Calculated properties

[PBEsol] ZrTaNb [P3m1] (remark: without LO-TO splitting): top zone-centre optical mode = 151 1/cm
[rVV10] C₁₇H₁₀N₅O₈Se₄ [P1̄] (remark: without LO-TO splitting): top zone-centre optical mode = 3222 1/cm
[r2SCAN] dibarium trisilicate [P2₁], +1.5% biaxial strain parallel to (001) (remark: without LO-TO splitting): top zone-centre optical mode = 1159 1/cm
[rVV10] C₁₀F₄N₄S₄ [P2₁/c] (remark: without LO-TO splitting): top zone-centre optical mode = 1544 1/cm
[SevenNet-0+D3(BJ) (machine-learned potential)] Rb₂AgNbO₄ [I4̄2m] (remark: without LO-TO splitting): top zone-centre optical mode = 773 1/cm
[EAM (force field)] Co₃Pd₂Pt₃ [P3m1] (remark: without LO-TO splitting): top zone-centre optical mode = 267 1/cm
[SevenNet-l3i5 (machine-learned potential)] Ag4ZnCdO8 [F-43m] (remark: without LO-TO splitting): top zone-centre optical mode = 504 1/cm
[PET-MAD-S 1.6 (machine-learned potential)] MgAu₅Hg₂ [I4/mmm] (remark: without LO-TO splitting): top zone-centre optical mode = 222 1/cm
[PBEsol] IrCuC₄ [Cmmm] (remark: without LO-TO splitting): top zone-centre optical mode = 764 1/cm
[MACE-MPA-0 (machine-learned potential)] Ba₂CaTaO₆ [C2/m] (remark: without LO-TO splitting): top zone-centre optical mode = 713 1/cm
[rVV10] C12H4Br4O2 [P21/c], at 4 GPa (remark: without LO-TO splitting): top zone-centre optical mode = 3149 1/cm
[PET-OMat-S (machine-learned potential)] SiGe₃ [P4̄m2] (remark: without LO-TO splitting): top zone-centre optical mode = 383 1/cm
[SevenNet-l3i5 (machine-learned potential)] FeNi2Co9N3 [P-3m1] (remark: without LO-TO splitting): top zone-centre optical mode = 518 1/cm
[HISS] LuSc₂ZnN [P4/mmm] (remark: without LO-TO splitting): top zone-centre optical mode = 475 1/cm
[MACE-MPA-0 (machine-learned potential)] Sr₂CPNIBr [Pm] (remark: without LO-TO splitting): top zone-centre optical mode = 1915 1/cm
[PET-MAD-S 1.6 (machine-learned potential)] RuPd4Zn5 [P4/mmm] (remark: without LO-TO splitting): top zone-centre optical mode = 220 1/cm
[PET-OMAD-S (machine-learned potential)] CdHgZn6Te8 [Cm] (remark: without LO-TO splitting): top zone-centre optical mode = 192 1/cm
[PBEsol+D3(BJ)] gray arsenic, -2.4% biaxial strain parallel to (0001) (remark: doubtful: it relaxed to a cell whose proportions differ from the given one's by over 8%; without LO-TO splitting): top zone-centre optical mode = 227 1/cm [observed: unstrained As (R-3m): highest zone-centre phonon 257 cm⁻¹ (A1g mode, crystalline arsenic, Raman)]
[r2SCAN] L21 Ni₂CuSn (remark: without LO-TO splitting): top zone-centre optical mode = 228 1/cm
[PBEsol+D3(BJ)-ATM] ytterbium dodecaboride [Fm3̄m] (remark: without LO-TO splitting): top zone-centre optical mode = 1075 1/cm
[PET-OMat-S (machine-learned potential)] Ba₂CoNaN [P4/mmm] (remark: without LO-TO splitting): top zone-centre optical mode = 660 1/cm
[PBEsol] Ba₆MgLi [I4/mmm] (remark: without LO-TO splitting): top zone-centre optical mode = 211 1/cm
[LDA] Pb₃SSe₂ [P3̄m1], +0.75% biaxial strain parallel to (0001) (remark: without LO-TO splitting): top zone-centre optical mode = 201 1/cm
[PBEsol] TaIrCo₄ [F4̄3m] (remark: without LO-TO splitting): top zone-centre optical mode = 395 1/cm
[PET-OMat-S (machine-learned potential)] FeNi₆Cu [P4/mmm] (remark: without LO-TO splitting): top zone-centre optical mode = 287 1/cm
[GAM] Mg₂Pb₂S₃Se [Cmm2] (remark: without LO-TO splitting): top zone-centre optical mode = 288 1/cm
[PET-MAD-S 1.6 (machine-learned potential)] Sc₅GeTe₄ [I4/m] (remark: without LO-TO splitting): top zone-centre optical mode = 250 1/cm
[PET-OMat-S (machine-learned potential)] Hf₃Co₂Ga₃ [P6̄2m] (remark: without LO-TO splitting): top zone-centre optical mode = 224 1/cm
[PBEsol] Hf₂FeN [P6₃/mmc] (remark: without LO-TO splitting): top zone-centre optical mode = 524 1/cm
[PBEsol] RbAlSe₂O₈ [P3̄m1] (remark: without LO-TO splitting): top zone-centre optical mode = 999 1/cm
[PBEsol] Li2MgCl4 [Cmmm] (remark: without LO-TO splitting): top zone-centre optical mode = 381 1/cm
[MACE-MPA-0 (machine-learned potential)] Hf₄C₃O [Cmmm] (remark: without LO-TO splitting): top zone-centre optical mode = 622 1/cm